{"compound": "beta-Si3N4 (0001) surface, 6.0 NH2/nm² + 6.0 NH/nm²", "system": "reaction N-SiH(NMe2)2* + N2H4 → N-SiH(NMe2)(NHNH2)* + HNMe2 (co-reactant's ligand exchange; following N-H* + SiH(NMe2)3 → N-SiH(NMe2)2* + HNMe2; the grafted Si is bonded to one NH of the surface), 1.50 nm² supercell", "method": "ωB97M-V//r²SCAN+rVV10 with a CCSD(T) cluster correction", "remark": "r2SCAN+rVV10 missed its lab check on barriers; a higher saddle may lie on the way", "activation energy from the adsorbed state [eV]": 1.76, "ΔE‡ measured from the infinitely separated reactants [eV]": 1.26, "barrier for the back reaction of the adsorbed products [eV]": 1.49, "energetic span of the reaction path, desorption included (largest rise from any state to a later one) [eV]": 1.76}
{"compound": "C", "space_group": "Fd-3m", "system": "Ru on C's site, net spin 0 μB at charge 0 and 1 μB at charge -1", "method": "DD-r²SCAN + one-dimensional multiphonon theory with HSE06 coupling", "remark": "from an extrapolated curve; such values missed their lab check badly, and real capture can be far faster", "direct multiphonon electron capture cross-section at 300 K, charge state 0 [cm²]": 2.1e-15}
{"compound": "bare Ge(100), with buckled dimers (p(2×2))", "system": "O atom (bonded to 2 Ge of the surface) of reacted O2 (split into 2 × O (on Ge)), coverage 0.78 per nm²", "method": "PBEsol ΔSCF on r²SCAN+rVV10 geometries", "remark": "not checked against measurements; other products may be lower", "XPS chemical shift of O 1s vs. O bonded to 2 H in H2O(g) [eV]": -5.24}
{"compound": "a-InGaZnO4 at a low density of 5.53 g/cm³", "system": "O atom (bonded to 2 In and 1 Ga at 1.83 to 2.15 Å), non-defective cell, melt-quench realization 8", "method": "r2SCAN", "remark": "such values missed their lab check; a learned potential made the glass", "¹⁷O quadrupole coupling C_Q (eQV_zz/h) [MHz]": 4.36, "EFG asymmetry parameter η": 0.53}
{"compound": "gas-phase reaction Ga(OEt)3 + H2S → Ga(OEt)2(SH) + EtOH", "method": "transition-state theory on ωB97M(2)//PBE0-D3(BJ)", "remark": "not checked against measurements; the reactants first form a complex; the barrier from the reactants' complex may be much higher", "log10(k′/s⁻¹), with k′ the pseudo-first-order rate constant at 100 Pa co-reactant and 200 °C": 3.8, "log10(k′/s⁻¹), with k′ the pseudo-first-order rate constant at 100 Pa co-reactant and 300 °C": 3.5, "log10(k′/s⁻¹), with k′ the pseudo-first-order rate constant at 100 Pa co-reactant and 400 °C": 3.4}
{"compound": "gaseous (CF3CO)2O", "system": "name: trifluoroacetic anhydride", "method": "PBE0-D3(BJ)//ωB97X-D3(BJ)", "vertical ionisation energy (VIE) [eV]": 11.56, "adiabatic ionization potential [eV]": 10.91}
{"compound": "subsurface interstitial B under the Al/Sc-terminated Al3Sc(111) surface", "system": "1.1 B atoms/nm², most stable site up to 2.15 Å deep", "method": "rev-vdW-DF2", "remark": "a host atom moved far off its site", "perpendicular height of boron measured from the outermost atoms of the clean surface [Å]": -0.74, "B–Al nearest-neighbour distance [Å]": 2.14, "Bader charge on B [e]": -2.51}
{"compound": "one Mo atom on suspended single-layer h-BN with a double vacancy", "method": "RPBE on r²SCAN+rVV10 geometries", "remark": "the same calculation in r2SCAN+rVV10 missed its lab check", "−ΔE_ads at the most stable site, relative to the free atom [eV]": 6.98, "saddle-point energy for permeation relative to the free atom [eV]": -5.53, "energy at the most stable site relative to an adatom on the pristine sheet [eV]": -7.11, "ETS for penetration vs. adatom on the pristine sheet [eV]": -5.66}
{"compound": "zinc-blende GaSb", "space_group": "F-43m", "system": "Ru on Ga's site", "method": "r²SCAN+rVV10", "remark": "the spin is unsure", "number of unpaired electrons (q = +1)": 0.0, "number of unpaired electrons (q = 0)": 1, "number of unpaired electrons (q = -1)": 0.0, "μ_Ru in the PAW sphere at defect charge state q = 0 [μB]": 0.55}
{"compound": "amorphous SiO2 with 4.1 OH per nm²", "system": "reaction O-H* + MoO2Cl2 → O-MoO2Cl* + HCl at a full inhibitor layer of (diethylamino)trimethylsilane (bound by SiMe3(NEt2) + H* → SiC3H9* + C4H11N; 2.8 per nm²), 1.45 nm² cell", "method": "HSE06-D3(BJ)//r²SCAN+rVV10", "remark": "not checked against measurements; one patch of a glass that a learned potential made; the slab has a lower form", "transition-state level, with the zero of energy at the separated reactants [eV]": 0.70, "activation barrier from the adsorbed state [eV]": 1.31, "reaction energy from the separated reactants to the adsorbed products [eV]": -0.02, "net reaction energy with reactants and products at infinite separation [eV]": 0.20}
{"compound": "amorphous In-Ga-Zn-O (In:Ga:Zn = 3:1:2)", "system": "O atom (bonded to 3 In and 1 Zn at 1.89 to 2.49 Å), non-defective cell, melt-quench realization 3", "method": "LAK on r²SCAN geometries", "remark": "such values missed their lab check; a learned potential made the glass; the sign means little, as η is near 1", "¹⁷O quadrupole coupling C_Q (eQV_zz/h) [MHz]": 1.39}
{"compound": "production of PF3⁻ plus Fe(PF3) by dissociative attachment of a free electron to vapor-phase Fe(PF3)2", "method": "ωB97M-V//ωB97X-D3(BJ)", "remark": "not checked against measurements; a ground state's spin is unsure", "Eth (thermochemical, 0 K) [eV]": 1.42}